Simulation summary

At the DFT-r2SCAN level, Si substituting for Al in vanadium aluminum carbide (P6$_{3}$/mmc) (remark: not checked against measurements) shows a heat of solution of silicon (references: bulk Si and bulk Al) of 0.07 eV. According to DFT-r2SCAN, H at a vacancy trap on the Ru sublattice of ruthenium aluminide (Pm-3m) (H coordination: 1 Ru, incl. E$_{f}$(V_Ru) vs. elemental Ru, H source: H$_{2}$ gas) (remark: not checked against measurements) has a solution energy E$_{sol}$ excluding zero-point energy of 1.62 eV and a ZPE-corrected solution energy of 1.67 eV. According to RPBE on r²SCAN geometries, amorphous Ti$_{42}$C$_{17}$N$_{41}$ with one added Nb atom (starting positions at the largest voids, after relaxation, mean over sites) (remark: not checked against measurements; a learned potential made the glass) has a solution energy with bulk niobium as the reference state of -0.69 eV. According to PBEsol on r²SCAN geometries, Al on N's site in Ta4N5 (I4/m) (the lowest of the inequivalent sites, rich limits set by the pure elements or spontaneous vacancies, ignoring other compounds) (remark: not checked against measurements) has a solution energy of Al under Ta-rich conditions, relative to bulk Al of 0.59 eV and a solution energy of Al under N-rich conditions, relative to bulk Al of 2.85 eV. At the r²SCAN+rVV10 level, one He atom in amorphous SiBCN containing 8 atomic percent hydrogen (modeled as Si$_{28}$B$_{24}$N$_{54}$C$_{8}$H$_{10}$) (lowest-energy site in one cell, centered 3.08 Å from the nearest atom of the pristine glass, shortest contact He–H 3.08 Å) (remark: not checked against measurements; the glass is a bond-switching model) shows a solution energy (relative to the free gas, negative if bound) of -0.04 eV and a zero-point energy correction to the solution energy of 0.01 eV. According to DD-PBE0 on r²SCAN geometries, amorphous GeSe$_{2}$ with one added Ru atom (q = -1, E$_{F}$ = E$_{g}$/2 above the VBM, average of the lowest-energy sites of all cells) (remark: not checked against measurements; a learned potential made the glass; the guest binds to a flaw of the glass in some cells; an electronic state is unsure) has a solution energy referenced to the isolated Ru atom of -5.76 eV. According to optB86b-vdW on r²SCAN geometries, Ni substituting for Si in molybdenum disilicide (I4/mmm) (chemical potentials bounded by the elemental phases or spontaneous vacancy formation, competing compounds not considered) (remark: not checked against measurements; may not be converged with the cell's size) has a solution energy of Ni under Mo-rich conditions, relative to bulk Ni of 0.76 eV and a solution energy of Ni under Si-rich conditions, relative to bulk Ni of 1.45 eV. At the r²SCAN on r²SCAN+rVV10 geometries level, one CO2 molecule in amorphous SiO2 of low density (at one cell's lowest site, centred 2.93 Å from the nearest atom of the undisturbed glass, closest contact C to O 2.94 Å) (remark: not checked against measurements; the glass is a bond-switching model) shows a solution energy (relative to the free gas, negative if bound) of -0.20 eV. At the PBEsol on rescaled r²SCAN geometries level, an interstitial P atom in titanium disilicide (Fddd) (ground-state site, P source gas: P2) (remark: not checked against measurements; a lower, broken-up form of the interstitial isn't counted) shows a solution energy E$_{sol}$ excluding zero-point energy of 1.10 eV and an energy of solution corrected for zero-point vibrations using r2SCAN frequencies of 1.13 eV. According to optB86b-vdW on r²SCAN geometries, an interstitial Mo atom in hafnium nitride (Fm-3m) (remark: not checked against measurements) has an impurity formation energy of Mo with μ_Mo = E$_{bulk}$(Mo) of 10.45 eV. At the PBEsol on r²SCAN geometries level, Al substituting for Mo in molybdenum monocarbide (P-6m2) (remark: not checked against measurements) shows a heat of solution of aluminum (references: bulk Al and bulk Mo) of 2.90 eV. At the PBE0-D3(BJ) on r²SCAN+rVV10 geometries level, one He atom in hydrogenated amorphous silicon carbide (SiC:H) with 42% H (modelled as Si40C44H60) (at one cell's lowest site, centred 2.31 Å from the nearest atom of the undisturbed glass, closest contact He to H 2.35 Å) (remark: not checked against measurements; the glass is a bond-switching model) shows a solution energy (relative to the free gas, negative if bound) of -0.01 eV. According to DFT-r2SCAN, Zn substituting for Al in scandium trialuminide (Pm-3m) (chemical potentials bounded by the elemental phases or spontaneous vacancy formation, competing compounds not considered) (remark: not checked against measurements) has a solution energy of Zn under Al-rich conditions, relative to bulk Zn of 0.04 eV and a solution energy of Zn under Sc-rich conditions, relative to bulk Zn of -0.62 eV. At the optB86b-vdW on r²SCAN geometries level, Sn substituting for Zr in zirconium nitride (Fm-3m) (chemical potentials bounded by the elemental phases or spontaneous vacancy formation, competing compounds not considered) (remark: not checked against measurements) shows a solution energy of Sn under Zr-rich conditions, relative to bulk Sn of 5.89 eV and a solution energy of Sn under N-rich conditions, relative to bulk Sn of 3.07 eV. According to PBEsol on r²SCAN geometries, Mn on Si's site in NiSi (Pnma) (remark: not checked against measurements) has a heat of solution of manganese (references: bulk Mn and bulk Si) of 1.73 eV. At the RPBE on r²SCAN geometries level, an extra Ti atom in amorphous W2C (relaxed from the largest voids, mean over sites) (remark: not checked against measurements; a learned potential made the glass; the glass settled further at some sites) shows a solution energy with bulk titanium as the reference state of -0.74 eV. According to r²SCAN+rVV10 on rescaled r²SCAN geometries, an interstitial O atom in Al1 Sc1 (Pm-3m) (energetically preferred site, O with 2 Al and 4 Sc neighbors, H$_{2}$O as the O source, H$_{2}$ released) (remark: not checked against measurements) has a solution energy E$_{sol}$ excluding zero-point energy of -2.56 eV and an energy of solution corrected for zero-point vibrations using r2SCAN frequencies of -2.79 eV. According to PBEsol on r²SCAN geometries, interstitial Si in TiN (Fm-3m) (remark: not checked against measurements) has an impurity formation energy of Si with μ_Si = E$_{bulk}$(Si) of 7.98 eV. At the r²SCAN on r²SCAN+rVV10 geometries level, one CO2 molecule in amorphous Si$_{4}$O$_{5}$N$_{2}$ network (lowest-energy site in one cell, centered 2.7 Å from the nearest atom of the pristine glass, shortest contact C–O 2.74 Å) (remark: not checked against measurements; a learned potential made the glass; for the intact gas, which may also react with the glass) shows a solution energy (relative to the free gas, negative if bound) of -0.08 eV. According to DFT-r2SCAN, an extra Ru atom in amorphous fluorosilicate glass (SiOF) with 7% F (defect charge 0, energetically preferred site of each cell, arithmetic mean over cells) (remark: not checked against measurements; the glass is a bond-switching model) has a solution energy with bulk ruthenium as the reference state of 5.13 eV and a solution energy referenced to the isolated Ru atom of -1.14 eV. At the PBEsol on r²SCAN geometries level, an interstitial W atom in vanadium nitride (P-6m2) (remark: not checked against measurements; it pushes an atom of V off its site) shows an impurity formation energy of W with μ_W = E$_{bulk}$(W) of 10.70 eV. At the PBEsol on r²SCAN geometries level, amorphous Al$_{2}$O$_{3}$ with one added Sc atom (defect charge 0, energetically preferred site of each cell, arithmetic mean over cells) (remark: not checked against measurements; a learned potential made the glass; charge or spin leaves the guest in some cells; the glass settled further in some cells; this method may prefer other sites) shows a solution energy with bulk scandium as the reference state of 0.49 eV and a solution energy referenced to the isolated Sc atom of -4.05 eV. At the RPBE on r²SCAN geometries level, an interstitial Cu atom in N3 Ta4 (I4/mmm) (alloy with ordered site occupancies) (remark: not checked against measurements) shows an impurity formation energy of Cu with μ_Cu = E$_{bulk}$(Cu) of 3.36 eV. According to RPBE on r²SCAN geometries, Si on Ta's site in TaN (P-6m2) (remark: not checked against measurements) has a heat of solution of silicon (references: bulk Si and bulk Ta) of 3.72 eV.